{"compound": "amorphous InGaZnO4 quenched at 270 K/ps", "system": "O atom (bonded to 2 In, 1 Ga and 1 Zn; to 1 In, 1 Ga and 1 Zn without the defect; 3.36 Å from the defect) at interstitial H (charge -1; as a hydroxyl; nearest metals Zn at 2.6 Å, In at 2.6 Å, In at 2.7 Å, Ga at 3.0 Å and In at 3.4 Å)", "method": "HSE06 on r²SCAN geometries", "remark": "such values missed their lab check; a learned potential made the glass; metals trap two of the electrons, and in HSE06 such forms are almost never as stable as charge +1", "¹⁷O quadrupole coupling constant (C_Q) [MHz]": 1.21}